DFT results

| formula | symmetry | functional | result |
|---|---|---|---|
| β-SbO2 | C2/c | DFT (PBEsol) | VRH shear modulus G 63.23 GPa; Young's modulus (Voigt–Reuss–Hill average) 154.4 GPa; Poisson's ratio (Voigt–Reuss–Hill average) 0.221; v_L (polycrystal) 5.155 km/s; polycrystalline transverse sound velocity 3.084 km/s |
| Mo3 Te8 W1 | #44 | rev-vdW-DF2 | volume per atom 25.4 Å³/atom |
| Mg5CuO6 | C2/m | DFT (PBE) | DOS within ~0.4 eV of E_F 0.190 states/eV per atom; electron spin polarization in an energy window around E_F -83.33 %; maximum atom-resolved spin moment 0.595 μ_B |
| Mo1 N2 Nb1 | #174 | DFT (PBEsol) | volume per atom 10.9 Å³/atom |